Calculated properties

| compound | space group | system | theory | remark | electron effective mass [electron masses] |
|---|---|---|---|---|---|
| Li2HfMoO6 | R3 | - | DFT (PBE) | doubtful | 2.62 |
| AlTaO4 | Cmc21 | - | PBE+U | doubtful | 2.25 |
| 3R delafossite CuYO2 | - | - | DFT (PBEsol) | - | 0.63 |
| HfTiO4 | Cm | uniaxial [010] strain of -1% | DFT (PBE) | doubtful | 4.09 |
| CaSrHfSnO6 | Pmmm | - | DFT (r2SCAN) | - | 0.35 |
| CsTlHBr | P4mm | - | DFT (PBE) | - | 0.38 |
| Pb3CdSe2Te2 | R3m | shear strain of +1.5% between the [11-20] and [1-100] directions | DFT (PBEsol) | doubtful | 0.18 |
| gamma-Li2BeSiO4 | - | -1.5% equibiaxial strain in (001), other strain components zero | DFT (PBEsol) | - | 0.57 |
| KLaTi2O6 | P4/mmm | - | DFT (LDA) | - | 0.57 |
| cubic ScF3 | - | - | BLYP | doubtful | 1.67 |
| ZnSn3O4 | P4mm | - | PBE+D3(BJ) | - | 0.49 |
| YSc2AlN4 | Cm | - | DFT (PBEsol) | doubtful: the gap is so narrow that the bands may be inverted | 0.25 |